At the r2SCAN+rVV10 with HSE06 band edges level, hexagonal MoSe$_{2}$(0001) grown on orthorhombic CoAsS(010) shows a valence band step from CoAsS to MoSe$_{2}$ of 0.73 eV and a conduction band step from CoAsS to MoSe$_{2}$ of 0.35 eV. At the r2SCAN+rVV10 with dielectric-dependent hybrid r2SCAN band edges level, P-4m2 Si3Ge(112) [diamond structure (110)] on F-43m CuBr(110) (remark: this method missed its lab check) shows a valence band step from CuBr to Si$_{3}$Ge of 0.91 eV and a conduction band step from CuBr to Si$_{3}$Ge of -0.97 eV. According to r2SCAN+rVV10 with HSE06 band edges, trigonal PbSb$_{2}$O$_{6}$(10-11) grown on orthorhombic InGaN$_{2}$(110) [wurtzite (10-10)] has a valence band step from InGaN$_{2}$ to PbSb$_{2}$O$_{6}$ of -1.00 eV and a conduction band step from InGaN$_{2}$ to PbSb$_{2}$O$_{6}$ of 0.62 eV. According to r2SCAN+rVV10 with HSE06 band edges, orthorhombic SrHfO$_{3}$(010) grown on cubic Ge(100) (remark: this method missed its lab check) has a valence band step from Ge to SrHfO$_{3}$ of -3.52 eV and a conduction band step from Ge to SrHfO$_{3}$ of 1.55 eV. When the interface of SrHfO3 with Ge is measured, the valence band offset is 3.27 eV (Ge's edge is the higher).